Simulation summary

In the lab, MgSe (zincblende, F-43m) shows a band gap of 4.0 eV. tetragonal magnesium selenide (space group P4/nmm, tetragonal) was studied in PBEsol, where its calculated band-gap energy equals 1.98 eV. VSi (space group P213) (on the lattice of WSi) was studied in rev-vdW-DF2, where its DOS near E$_{F}$ (about ±0.2 eV) equals 0.577 states/eV per atom. rhombohedral rubidium iodate (space group R3m, rhombohedral) was studied in r2SCAN (remark: without LO-TO splitting), where its top zone-centre optical mode equals 755 cm⁻¹. Within HSE06, AuAs (space group Cmcm) is found to have a V/N of 21.7 A^3/atom. tetragonal CuPt$_{4}$ (space group I4/m, tetragonal) (biaxially strained by -0.8% in the (001) plane) was studied in r2SCAN, where its DOS near E$_{F}$ (about ±0.2 eV) equals 1.175 states/eV per atom, its E$_{strained}$ − E$_{unstrained}$ equals 0.967 meV per atom and its mean in-plane stress (negative in compression) equals -1.514 GPa. Within r2SCAN+D3(BJ)+SOC, cubic Ti$_{3}$TaC (space group Pm$\bar{3}$m, cubic) is found to have a V/N of 14.7 A^3/atom. Within SOGGA11, orthorhombic Mo$_{2}$In$_{3}$Sb (space group Fmm2, orthorhombic) is found to have an E$_{f}$ of 0.11 eV/atom. Within r2SCAN, tetragonal Ti$_{3}$Au$_{2}$Ga (space group P4/mmm, tetragonal) is found to have a V/N of 16.3 A^3/atom. orthorhombic In$_{2}$Ga$_{2}$P$_{3}$Bi (space group Cmm2, orthorhombic) was studied in HSE06, where its calculated band-gap energy equals 0.25 eV. orthorhombic Ca$_{2}$MgNi$_{2}$ (space group Immm, orthorhombic) was studied in vdW-DF-cx, where its V/N equals 20.5 A^3/atom. Within PBEsol, monoclinic BaAg$_{2}$SiS$_{2}$Te$_{2}$ (space group C2, monoclinic) is found to have a reciprocal of the direction-averaged inverse hole effective mass of 0.409 m_0. Zr3C2P (space group P63/mmc) was studied in revTPSS, where its calculated band-gap energy equals 0.00 eV. Within r2SCAN, orthorhombic Ta$_{2}$Nb$_{2}$CN (space group Imm2, orthorhombic) (in the Ta$_{2}$Mo$_{2}$CN lattice) is found to have an average distance from each atom to its closest neighbor of 2.090 Å and a ⟨d⟩ from the Nb site to its 3 NNs of 2.152 Å. tetragonal AlB$_{4}$N$_{5}$ (space group I$\bar{4}$m2, tetragonal) (-2% uniaxial strain parallel to [110]) was studied in GFN1-xTB (tight binding), where its E$_{strained}$ − E$_{unstrained}$ equals 3.984 meV per atom and its uniaxial stress (tension positive) equals -9.162 GPa. Within HSE06, V4GaSn (space group P4/mmm) is found to have a V/N of 14.5 A^3/atom. monoclinic ordered Cd$_{0.5}$Hg$_{0.5}$Se$_{0.5}$Te$_{0.5}$ (space group Pm, monoclinic) (+0.8% uniaxial strain parallel to [001]) was studied in PBEsol, where its lowest optical phonon frequency at Γ (imaginary shown as negative) equals 21.39 cm⁻¹.